r2SCAN meta-GGA predicts that tetragonal Pd₉AuSb₂ [#123] has a 4d orbital population per Pd atom (occupied states) of 9.4, an EF-referenced center of mass of the occupied Pd 4d partial DOS of -2.57 eV, a 5d orbital population per Au atom (occupied states) of 9.7, an EF-referenced center of mass of the occupied Au 5d partial DOS of -3.89 eV, a 5s orbital population per Sb atom (occupied states) of 1.6 and an EF-referenced center of mass of the occupied Sb 5s partial DOS of -9.85 eV. r2SCAN meta-GGA predicts that monoclinic K₂UOs₃O₁₂ [#5] has a 3p orbital population per K atom (occupied states) of 6.0, an EF-referenced center of mass of the occupied K 3p partial DOS of -13.61 eV, a 6d orbital population per U atom (occupied states) of 1.7, an EF-referenced center of mass of the occupied U 6d partial DOS of -4.77 eV, a 5f orbital population per U atom (occupied states) of 2.5 and an EF-referenced center of mass of the occupied U 5f partial DOS of -3.03 eV. r2SCAN meta-GGA predicts that orthorhombic CaLa₂PdIn₃Ge₂ [#38] has a 4p orbital population per Ge atom (occupied states) of 3.0 and an EF-referenced center of mass of the occupied Ge 4p partial DOS of -2.38 eV. r²SCAN+U predicts that AgFeMo2O8 [C2/c] has a 2p orbital population per O atom (occupied states) of 4.8 and a barycentre of the filled part of the O 2p band referenced to the valence band edge Ev of -3.17 eV.